Crystal  Space group  System  Method  Result
silicon  #227  ordered alloy with Ti substituting for 1 of 16 Si atoms, cell formula Si15Ti, SG F-43m, charge 0, tensile axis [111], other σij = 0  r2SCAN  d(Si–Si) (most elongated Si–Si bond, tensile strain ε = 12.5%) 2.640 Å; d(Si–Si) (most elongated Si–Si bond, tensile strain ε = 15%) 2.719 Å; d(Si–Si) (most elongated Si–Si bond, tensile strain ε = 17.5%) 2.815 Å; d(Si–Si) (most elongated Si–Si bond, tensile strain ε = 18.4%) 2.878 Å; d(Si–Si) (most elongated Si–Si bond, tensile strain ε = 20%) 2.969 Å; d(Si–Si) (most elongated Si–Si bond, tensile strain ε = 22.5%) 3.241 Å
titanium disilicide  #70  C54 crystal, b axis shortest and c longest, stretched parallel to [110], all but the axial stress relaxed  r2SCAN  d(Si–Si) (most elongated Si–Si bond, tensile strain ε = 0%) 2.791 Å; d(Si–Si) (most elongated Si–Si bond, tensile strain ε = 1%) 2.816 Å; d(Si–Si) (most elongated Si–Si bond, tensile strain ε = 2.5%) 2.855 Å; d(Si–Si) (most elongated Si–Si bond, tensile strain ε = 5%) 2.921 Å; d(Si–Si) (most elongated Si–Si bond, tensile strain ε = 7.5%) 2.990 Å; d(Si–Si) (most elongated Si–Si bond, tensile strain ε = 10%) 3.059 Å
CoSi2  Fm-3m  fluorite-type structure, under a constant hydrostatic pressure of 4 GPa, in shear on (001) along [110], other stresses relaxed, stress and strain counted from the hydrostatic state  r2SCAN  bond length d of the most stretched Si–Si pair at a shear strain of 0% 2.639 Å; bond length d of the most stretched Si–Si pair at a shear strain of 1.4% 2.656 Å; bond length d of the most stretched Si–Si pair at a shear strain of 3.5% 2.681 Å; bond length d of the most stretched Si–Si pair at a shear strain of 7% 2.728 Å; bond length d of the most stretched Si–Si pair at a shear strain of 10.5% 2.784 Å